Computed values

When tetragonal MoSi2 [I4/mmm, No. 139] (C11b crystal, compressed along [100], cell otherwise free to relax) is calculated with DFT (r2SCAN), the initial modulus of elasticity is 384 GPa.
When the gas-phase dissociative ionization e⁻ + Mo(MeCp)2 → Mo(MeCp) + MeCp⁺ + 2 e⁻ is calculated with PBE0-D3(BJ)//ωB97X-D3(BJ) (remark: not checked against measurements; a ground state's spin is unsure), the thermochemical threshold Eth(0 K) is 13.26 eV.
We ran harmonic transition-state theory on optB88-vdW//rev-vdW-DF2 on the reaction Co(CH3)Cl* + H* → CoCl* + CH4* on Al/Co-terminated CoAl(110) (remark: the same calculation in rev-vdW-DF2 missed its lab check on barriers; the program warned about an electronic state; the saddle is only one stage's, and another may be higher; DFT didn't follow the whole path) and found that its log10 of the backward rate constant in site⁻¹ s⁻¹ at 300 °C and unit coverages is 4.2.
When a Ga atom (bonded to 4 O; 3.22 Å from the defect) at an O vacancy (charge +2; the missing O was bonded to 2 In and 1 Ga; nearest metals In at 2.6 Å, In at 2.6 Å, Zn at 2.8 Å, In at 2.9 Å and Ga at 3.1 Å) in amorphous InGaZnO4 generated with a cooling rate of 270 K/ps is calculated with LAK on r2SCAN geometries (remark: such values missed their lab check; a learned potential made the glass; the sign means little, as η is near 1), the ⁷¹Ga QCC (C_Q) is 23.7 MHz.